Within ωB97M-V/C-PCM//B3LYP-D4, the aqueous cleavage of the Ge-Sn bond of GeH2(OH)-SnH3 (a cluster model of GeSn) by HF2⁻ (3 further explicit waters, etchant at 1 mol/L, direct path with no adduct) (remark: this method missed its lab check) is found to have a Gibbs energy change ΔG for forming the prereaction complex from the separated reactants at 25 °C of 22.5 kJ/mol, a Gibbs energy of the first intermediate relative to the separated reactants (with the bond broken and a new group on the center, 25 °C) of 82.6 kJ/mol, a ΔG(separated reactants → TS2) for Ge–F bond formation with transfer of H at 25 °C of 82.1 kJ/mol, a ΔG(separated reactants → Int2) at 25 °C, with the bond cleaved and a new substituent on the central atom of 84.4 kJ/mol, a Gibbs free energy change at 25 °C from the isolated reactants to the third transition state (transfer of hydrogen) of 97.1 kJ/mol and a Gibbs energy ΔG of the post-reactive complex relative to the reactants at infinite separation (25 °C) of 12.3 kJ/mol.

hydrolysis of Si(OH)3–OSi(OH)3 (a cluster mimicking SiO2) at the Si–O bond promoted by H3PO4(aq) (extra explicit waters: 3, etchant: 1 M, mechanism: associative) was studied in LC-ωPBE-D3(BJ)/SMD//B3LYP-D4 (remark: this method missed its lab check), where its Gibbs energy change ΔG for forming the prereaction complex from the separated reactants at 25 °C equals -0.1 kJ/mol, its ΔG‡(TS1) vs. separated reactants (Si–O formation, 25 °C) equals 63.7 kJ/mol, its Gibbs free energy at 25 °C of adduct intermediate Int1 referenced to the infinitely separated reactants equals 57.6 kJ/mol, its ΔG of TS3 vs. separated reactants (Si-O bond breaking, 2 H transfers, 25 °C) equals 89.9 kJ/mol and its Gibbs energy ΔG of the post-reactive complex relative to the reactants at infinite separation (25 °C) equals 18.5 kJ/mol.

Within DLPNO-CCSD(T)/CBS//B3LYP-D4 plus ωB97M-V/SMD solvation, the aqueous reaction of [BF3-F]⁻ with OH⁻ that breaks the B–F bond (direct mechanism with no adduct intermediate, 3 additional explicit waters, etchant concentration 1 mol/L) (remark: this method missed its lab check; continuum solvation is poor at so high a charge) is found to have a Gibbs energy change ΔG for forming the prereaction complex from the separated reactants at 25 °C of 34.7 kJ/mol, a Gibbs free energy of the transition state (B–O formation, B–F cleavage and H transfer) relative to the separated reactants at 25 °C of 198.1 kJ/mol and a Gibbs energy ΔG of the post-reactive complex relative to the reactants at infinite separation (25 °C) of -7.2 kJ/mol.

the aqueous cleavage of the Si-O bond of Si(OH)2F-OSiH3 (a cluster model of SiO2) by acid hydrolysis with H3O⁺ (2 further explicit waters, etchant at 1 mol/L, associative path) was studied in PBE0-D3(BJ)/SMD//B3LYP-D4 (remark: this method missed its lab check; probably too high, as the hydronium must stay beside the bond), where its Gibbs energy change ΔG for forming the prereaction complex from the separated reactants at 25 °C equals 16.7 kJ/mol, its relative Gibbs energy of TS1 (Si-O bond forming and H transfer, 25 °C, separated reactants taken as zero) equals 82.2 kJ/mol, its Gibbs free energy at 25 °C of adduct intermediate Int1 referenced to the infinitely separated reactants equals 78.2 kJ/mol, its ΔG of the second intermediate vs. separated reactants (adduct, 25 °C) equals 77.7 kJ/mol, its ΔG(TS3, Si–O cleavage) vs. separated reactants at 25 °C equals 79.0 kJ/mol and its Gibbs energy ΔG of the post-reactive complex relative to the reactants at infinite separation (25 °C) equals 44.4 kJ/mol.

Within PBE0-D3(BJ)/SMD//B3LYP-D4, the wet-etch reaction in which HF in water breaks the Si-Si bond of silicon modeled as a Si(OH)3-SiH3 cluster (extra explicit waters: 4, etchant: 1 M, mechanism: associative) (remark: this method missed its lab check) is found to have a Gibbs energy change ΔG for forming the prereaction complex from the separated reactants at 25 °C of 14.3 kJ/mol, a ΔG‡(TS1) vs. separated reactants (Si–F formation, 25 °C) of 58.3 kJ/mol, a Gibbs free energy at 25 °C of adduct intermediate Int1 referenced to the infinitely separated reactants of 36.6 kJ/mol, a free energy of the second transition state (Si–Si bond breaking) with respect to the isolated reactants at 25 °C of 67.4 kJ/mol, a ΔG(separated reactants → Int2) at 25 °C, with the bond cleaved and a new substituent on the central atom of 53.9 kJ/mol and a Gibbs free energy change at 25 °C from the isolated reactants to the third transition state (transfer of hydrogen) of 55.2 kJ/mol.

aqueous-phase scission of the silicon–oxygen bond in Si(OSiH3)(OH)2-OH (a molecular model for SiO2) by H3PO4 (extra explicit waters: 3, etchant: 1 M, mechanism: associative) was studied in ωB97M-V/SMD//B3LYP-D4 (remark: this method missed its lab check), where its Gibbs energy change ΔG for forming the prereaction complex from the separated reactants at 25 °C equals 17.0 kJ/mol, its relative Gibbs energy of TS1 (Si-O bond forming and H transfer, 25 °C, separated reactants taken as zero) equals 54.3 kJ/mol, its Gibbs free energy of the intermediate (adduct) relative to the separated reactants at 25 °C equals 49.1 kJ/mol, its Gibbs free energy of TS2 (Si–O bond cleavage) relative to the separated reactants at 25 °C equals 53.3 kJ/mol and its Gibbs energy ΔG of the post-reactive complex relative to the reactants at infinite separation (25 °C) equals 9.9 kJ/mol.

the aqueous-phase reaction of H2O with Si(SiH3)F2-SiH3 (Si cluster model) that breaks the Si-Si bond (associative mechanism, in pure water, 3 extra water molecules treated explicitly) was studied in LC-ωPBE-D3(BJ)/SMD//B3LYP-D4 (remark: this method missed its lab check), where its Gibbs energy change ΔG for forming the prereaction complex from the separated reactants at 25 °C equals 19.7 kJ/mol, its G(TS1) − ΣG(isolated reactants) at 25 °C (Si–O bond formation and 2 H transfers) equals 46.0 kJ/mol, its Gibbs free energy at 25 °C of adduct intermediate Int1 referenced to the infinitely separated reactants equals 26.4 kJ/mol, its free energy of the second transition state (Si–Si bond breaking) with respect to the isolated reactants at 25 °C equals 90.7 kJ/mol, its ΔG(separated reactants → Int2) at 25 °C, with the bond cleaved and a new substituent on the central atom equals 77.2 kJ/mol and its Gibbs energy ΔG of the post-reactive complex relative to the reactants at infinite separation (25 °C) equals -94.2 kJ/mol.

the aqueous cleavage of the Si-O bond of Si(CH3)3-OSi(OH)3 (a cluster model of a silylated oxide or low-k film) by F⁻ with NH4⁺ (associative mechanism, 3 additional explicit waters, preformed etchant complex at 1 mol/L) was studied in ωB97M-V/C-PCM//B3LYP-D4 (remark: this method missed its lab check), where its Gibbs energy change ΔG for forming the prereaction complex from the separated reactants at 25 °C equals 16.2 kJ/mol, its ΔG‡(TS1) vs. separated reactants (Si–F formation, 25 °C) equals 79.0 kJ/mol, its Gibbs free energy of the intermediate (adduct) relative to the separated reactants at 25 °C equals 76.2 kJ/mol, its Gibbs free energy of TS2 (Si–O bond cleavage) relative to the separated reactants at 25 °C equals 89.2 kJ/mol and its Gibbs energy ΔG of the post-reactive complex relative to the reactants at infinite separation (25 °C) equals 52.3 kJ/mol.

the aqueous oxidation of the Ge-Si bond of Ge(SiH3)3-SiH3 (a cluster model of SiGe) by HO2⁻ (3 further explicit waters, etchant at 1 mol/L, multistep oxidation) was studied in ωB97M-V/SMD//B3LYP-D4 (remark: this method missed its lab check), where its Gibbs energy change ΔG for forming the prereaction complex from the separated reactants at 25 °C equals 23.2 kJ/mol, its relative Gibbs free energy of Int1 (bond unbroken, 25 °C, separated reactants = 0) equals 2.1 kJ/mol, its free energy of INT2 (bond broken, no replacement group bound) with respect to the isolated reactants at 25 °C equals -4.3 kJ/mol, its Gibbs energy of the third transition state relative to the separated reactants (Ge-O forms and O-O breaks, 25 °C) equals 28.9 kJ/mol and its Gibbs energy ΔG of the post-reactive complex relative to the reactants at infinite separation (25 °C) equals -397.6 kJ/mol.

Within PBE0-D3(BJ)/SMD//B3LYP-D4, the aqueous cleavage of the Si-O bond of Si(OH)2F-OSi(OH)3 (a cluster model of SiO2) by water (helped by NH4⁺) (3 further explicit waters, etchant at 1 mol/L, associative path) (remark: this method missed its lab check) is found to have a Gibbs energy change ΔG for forming the prereaction complex from the separated reactants at 25 °C of -0.2 kJ/mol, a ΔG‡(TS1) vs. separated reactants (Si–O formation, 25 °C) of 42.3 kJ/mol, a Gibbs free energy at 25 °C of adduct intermediate Int1 referenced to the infinitely separated reactants of 33.6 kJ/mol, a free energy of the hydrogen-transfer transition state TS2 with respect to the isolated reactants at 25 °C of 53.8 kJ/mol, a ΔG of the second intermediate vs. separated reactants (adduct, 25 °C) of 48.6 kJ/mol and a Gibbs free energy change at 25 °C from the isolated reactants to the third transition state (transfer of hydrogen) of 55.2 kJ/mol.

the aqueous oxidation of the Si-Ge bond of Si(GeH3)(OH)2-GeH3 (a cluster model of SiGe) by peracetic acid with HF (3 further explicit waters, etchant at 1 mol/L, its parts already together, multistep oxidation) was studied in r2SCAN-D4/SMD//B3LYP-D4 (remark: this method missed its lab check), where its Gibbs energy change ΔG for forming the prereaction complex from the separated reactants at 25 °C equals 5.9 kJ/mol, its relative Gibbs energy of TS1 (Si-O bond forming and H transfer, 25 °C, separated reactants taken as zero) equals 58.3 kJ/mol, its Gibbs free energy of the intermediate (adduct) relative to the separated reactants at 25 °C equals 41.2 kJ/mol, its relative Gibbs energy of TS2 at 25 °C (forming Ge–O, breaking Si–Ge and O–O, separated reactants = 0) equals 46.3 kJ/mol and its Gibbs energy ΔG of the post-reactive complex relative to the reactants at infinite separation (25 °C) equals -461.7 kJ/mol.

Within LC-ωPBE-D3(BJ)/SMD//B3LYP-D4, the breaking of the Ge-H bond by aqueous HF2⁻ in germanium modeled as the cluster GeH(GeH3)F-H (direct mechanism with no adduct intermediate, 3 additional explicit waters, etchant concentration 1 mol/L) (remark: this method missed its lab check) is found to have a Gibbs energy change ΔG for forming the prereaction complex from the separated reactants at 25 °C of 22.8 kJ/mol, a Gibbs energy of the transition state relative to the separated reactants (Ge-F forms, Ge-O forms, Ge-H breaks and 2 H transfers, 25 °C) of 128.8 kJ/mol and a Gibbs energy ΔG of the post-reactive complex relative to the reactants at infinite separation (25 °C) of 3.1 kJ/mol.

the aqueous cleavage of the Ge-Ge bond of Ge(GeH3)(OH)2-GeH3 (a cluster model of germanium) by NH2O⁻ (3 further explicit waters, etchant at 1 mol/L, associative path) was studied in LC-ωPBE-D3(BJ)/SMD//B3LYP-D4 (remark: this method missed its lab check), where its Gibbs energy change ΔG for forming the prereaction complex from the separated reactants at 25 °C equals -2.6 kJ/mol, its Gibbs free energy at 25 °C of adduct intermediate Int1 referenced to the infinitely separated reactants equals 14.3 kJ/mol, its free energy of the second transition state (Ge–Ge bond breaking) with respect to the isolated reactants at 25 °C equals 67.6 kJ/mol, its ΔG(separated reactants → Int2) at 25 °C, with the bond cleaved and a new substituent on the central atom equals 58.0 kJ/mol, its Gibbs free energy change at 25 °C from the isolated reactants to the third transition state (transfer of hydrogen) equals 79.5 kJ/mol and its Gibbs energy ΔG of the post-reactive complex relative to the reactants at infinite separation (25 °C) equals 0.9 kJ/mol.

the aqueous cleavage of the Si-N bond of Si(OH)3-N(SiH3)2 (a cluster model of silicon nitride) by HF2⁻ (3 further explicit waters, etchant at 1 mol/L, associative path) was studied in ωB97M-V/C-PCM//B3LYP-D4 (remark: this method missed its lab check), where its Gibbs energy change ΔG for forming the prereaction complex from the separated reactants at 25 °C equals 7.4 kJ/mol, its ΔG‡(TS1) vs. separated reactants (Si–F formation, 25 °C) equals 53.5 kJ/mol, its Gibbs free energy at 25 °C of adduct intermediate Int1 referenced to the infinitely separated reactants equals 22.8 kJ/mol, its free energy of the hydrogen-transfer transition state TS2 with respect to the isolated reactants at 25 °C equals 70.1 kJ/mol, its ΔG of the second intermediate vs. separated reactants (adduct, 25 °C) equals 29.2 kJ/mol and its ΔG(TS3, Si–N cleavage) vs. separated reactants at 25 °C equals 28.6 kJ/mol.

Ge–Si bond cleavage in Ge(SiH3)(OH)2-SiH3 (SiGe cluster model) by OH⁻ and N(CH3)4⁺ in aqueous solution (associative mechanism, 3 additional explicit waters, preformed etchant complex at 1 mol/L) was studied in LC-ωPBE-D3(BJ)/SMD//B3LYP-D4 (remark: this method missed its lab check), where its Gibbs energy change ΔG for forming the prereaction complex from the separated reactants at 25 °C equals -0.1 kJ/mol, its G(TS1) − ΣG(isolated reactants) at 25 °C (Ge–O bond formation and 2 H transfers) equals 33.9 kJ/mol, its Gibbs free energy at 25 °C of adduct intermediate Int1 referenced to the infinitely separated reactants equals 19.8 kJ/mol, its Gibbs free energy of TS2 (Ge–Si bond cleavage) relative to the separated reactants at 25 °C equals 78.7 kJ/mol, its ΔG(separated reactants → Int2) at 25 °C, with the bond cleaved and a new substituent on the central atom equals 69.1 kJ/mol and its Gibbs free energy change at 25 °C from the isolated reactants to the third transition state (transfer of hydrogen) equals 76.9 kJ/mol.

the aqueous cleavage of the Ge-Si bond of Ge(OSiH3)2(SiH3)-SiH3 (a cluster model of SiGe under its native oxide) by F⁻ (3 further explicit waters, etchant at 1 mol/L, associative path) was studied in r2SCAN-D4/SMD//B3LYP-D4 (remark: this method missed its lab check), where its Gibbs energy change ΔG for forming the prereaction complex from the separated reactants at 25 °C equals 8.9 kJ/mol, its Gibbs free energy at 25 °C of adduct intermediate Int1 referenced to the infinitely separated reactants equals 14.1 kJ/mol, its Gibbs energy of the second transition state relative to the separated reactants (Ge-O forms and Ge-Si breaks, 25 °C) equals 132.1 kJ/mol, its ΔG(separated reactants → Int2) at 25 °C, with the bond cleaved and a new substituent on the central atom equals 119.1 kJ/mol and its Gibbs energy ΔG of the post-reactive complex relative to the reactants at infinite separation (25 °C) equals -13.3 kJ/mol.

hydrolytic cleavage of the germanium–silicon bond of the SiGe model compound GeH3-SiH3 by H2O in an aqueous medium (direct reaction in pure water with 3 more waters included explicitly, no intermediate adduct) was studied in DLPNO-CCSD(T)/CBS//B3LYP-D4 plus ωB97M-V/SMD solvation (remark: this method missed its lab check), where its Gibbs energy change ΔG for forming the prereaction complex from the separated reactants at 25 °C equals 23.8 kJ/mol, its ΔG(TS1) vs. separated reactants (Ge-O forms, Ge-Si breaks, 25 °C) equals 213.7 kJ/mol, its G(intermediate) − G(separated reactants) at 25 °C (bond broken, new group on the center) equals 195.3 kJ/mol and its Gibbs energy ΔG of the post-reactive complex relative to the reactants at infinite separation (25 °C) equals 22.0 kJ/mol.

Within ωB97M-V/SMD//B3LYP-D4, the aqueous cleavage of the Ge-O bond of Ge(GeH3)3-OH (a cluster model of germanium) by HF2⁻ (extra explicit waters: 3, etchant: 1 M, mechanism: associative) (remark: this method missed its lab check) is found to have a Gibbs energy change ΔG for forming the prereaction complex from the separated reactants at 25 °C of 18.5 kJ/mol, a G(TS1) − ΣG(isolated reactants) at 25 °C (Ge–F bond formation and 2 H transfers) of 53.2 kJ/mol, a Gibbs free energy at 25 °C of adduct intermediate Int1 referenced to the infinitely separated reactants of 22.7 kJ/mol, a free energy of the hydrogen-transfer transition state TS2 with respect to the isolated reactants at 25 °C of 41.0 kJ/mol, a ΔG of the second intermediate vs. separated reactants (adduct, 25 °C) of 38.7 kJ/mol and a ΔG of TS3 vs. separated reactants (Ge-O bond breaking, 2 H transfers, 25 °C) of 55.2 kJ/mol.

Within ωB97M-V/SMD//B3LYP-D4, aqueous-phase scission of the gallium–oxygen bond in Ga(OH)2(H2O)-OGa(OH)2(H2O) (a molecular model for Ga2O3) by NH3 (3 additional explicit H₂O, etchant at 1 mol L⁻¹, path starting with binding of the new group at the metal center) (remark: this method missed its lab check; includes the metal's uptake of water; the metal may hold too few waters; forms with a further bridge, which can be much lower, were left out) is found to have a Gibbs energy change ΔG for forming the prereaction complex from the separated reactants at 25 °C of -20.9 kJ/mol, a ΔG‡(TS1) vs. separated reactants (Ga–N formation, 25 °C) of 17.4 kJ/mol, a Gibbs free energy of the intermediate (bond intact, new non-water ligand on the metal) relative to the separated reactants at 25 °C of -14.8 kJ/mol, a Gibbs free energy of TS2 (Ga–O bond cleavage) relative to the separated reactants at 25 °C of 12.3 kJ/mol and a Gibbs energy ΔG of the post-reactive complex relative to the reactants at infinite separation (25 °C) of -2.3 kJ/mol.

Within PBE0-D3(BJ)/SMD//B3LYP-D4, the combined attack of HF(aq) and H3O⁺(aq) that cleaves the Si–N bond in silicon nitride modeled as the cluster Si(NHSiH3)(OH)2-NHSiH3 (associative mechanism, 3 additional explicit waters, preformed etchant complex at 1 mol/L) (remark: this method missed its lab check) is found to have a Gibbs energy change ΔG for forming the prereaction complex from the separated reactants at 25 °C of 2.0 kJ/mol, a ΔG‡(TS1) vs. separated reactants (Si–F formation, 25 °C) of 32.5 kJ/mol, a Gibbs free energy at 25 °C of adduct intermediate Int1 referenced to the infinitely separated reactants of -14.7 kJ/mol, a free energy of the hydrogen-transfer transition state TS2 with respect to the isolated reactants at 25 °C of -0.5 kJ/mol, a ΔG of the second intermediate vs. separated reactants (adduct, 25 °C) of -37.2 kJ/mol and a Gibbs energy ΔG of the post-reactive complex relative to the reactants at infinite separation (25 °C) of -65.8 kJ/mol.

Ge–Si bond scission in GeH2(SiH3)-SiH3, a molecular model of SiGe, via acidic hydrolysis with H3O⁺ in water (direct mechanism with no adduct intermediate, 3 additional explicit waters, etchant concentration 1 mol/L) was studied in r2SCAN-D4/SMD//B3LYP-D4 (remark: this method missed its lab check), where its Gibbs energy change ΔG for forming the prereaction complex from the separated reactants at 25 °C equals 36.6 kJ/mol, its free energy of activation for Ge–O bond formation with Ge–Si bond cleavage and 2 hydrogen transfers at 25 °C, measured from the isolated reactants equals 190.6 kJ/mol and its Gibbs energy ΔG of the post-reactive complex relative to the reactants at infinite separation (25 °C) equals 43.1 kJ/mol.

Ge–O bond scission by H3PO4 in water for Ge(GeH3)3–OH (a cluster model of Ge) (extra explicit waters: 3, etchant: 1 M, mechanism: associative) was studied in LC-ωPBE-D3(BJ)/SMD//B3LYP-D4 (remark: this method missed its lab check), where its Gibbs energy change ΔG for forming the prereaction complex from the separated reactants at 25 °C equals 12.0 kJ/mol, its Gibbs free energy of the intermediate (adduct) relative to the separated reactants at 25 °C equals 23.1 kJ/mol, its Gibbs free energy of TS2 (Ge–O bond cleavage) relative to the separated reactants at 25 °C equals 27.0 kJ/mol and its Gibbs energy ΔG of the post-reactive complex relative to the reactants at infinite separation (25 °C) equals -7.8 kJ/mol.

the aqueous reaction HfF3-OSi(OH)3 + HCl (Hf–O cleavage, Hf silicate cluster model) (pathway with the new ligand coordinating to the metal first, 3 additional explicit waters, preformed etchant complex at 1 mol/L) was studied in PBE0-D3(BJ)/SMD//B3LYP-D4 (remark: this method missed its lab check; includes the metal's uptake of water; the metal may hold too few waters; forms with a further bridge, which can be much lower, were left out), where its Gibbs energy change ΔG for forming the prereaction complex from the separated reactants at 25 °C equals -49.9 kJ/mol, its ΔG‡(TS1) vs. separated reactants (Hf–Cl formation, 25 °C) equals -16.6 kJ/mol, its Gibbs free energy of the intermediate (bond intact, new non-water ligand on the metal) relative to the separated reactants at 25 °C equals -56.7 kJ/mol, its Gibbs free energy of TS2 (Hf–O bond cleavage) relative to the separated reactants at 25 °C equals -32.4 kJ/mol and its Gibbs energy ΔG of the post-reactive complex relative to the reactants at infinite separation (25 °C) equals -56.6 kJ/mol.

the silicon nitride wet-etch step in which water, aided by H3PO4, cleaves the Si–N bond of Si(NH2)2-NH in the ring cluster model Si(NH2)2NH(SiH2NH) in aqueous solution (extra explicit waters: 3, etchant: 1 M, mechanism: associative) was studied in r2SCAN-D4/SMD//B3LYP-D4 (remark: this method missed its lab check), where its Gibbs energy change ΔG for forming the prereaction complex from the separated reactants at 25 °C equals -3.5 kJ/mol, its ΔG‡(TS1) vs. separated reactants (Si–O formation, 25 °C) equals 6.6 kJ/mol, its Gibbs free energy at 25 °C of adduct intermediate Int1 referenced to the infinitely separated reactants equals -42.8 kJ/mol, its Gibbs free energy of TS2 (2 H transfers) relative to the separated reactants at 25 °C equals -48.5 kJ/mol, its ΔG of the second intermediate vs. separated reactants (adduct, 25 °C) equals -91.1 kJ/mol and its Gibbs energy ΔG of transition state 3 (involving 2 hydrogen transfers) at 25 °C referenced to the reactants at infinite separation equals -73.8 kJ/mol.